Computed values

crystal	space group	case	functional	remark	lowest principal value of the saddle's elastic dipole less the ground state's orientation average (positive if it expands the crystal) [eV]	middle principal value of the saddle's elastic dipole less the ground state's orientation average (positive if it expands the crystal) [eV]	highest principal value of the saddle's elastic dipole less the ground state's orientation average (positive if it expands the crystal) [eV]
boron nitride	F-43m	copper interstitial migration, path: the lowest for long-range travel, charge +1	HSE	not checked against measurements	-16.8	-9.6	16.6
hafnia	Pca2₁	carbon–vacancy pair moving on the oxygen sublattice, path: the lowest for long-range travel along one line, charge -2	GGA-PBEsol	a rival form or path lies close; not checked against measurements	-8.6	3.8	13.7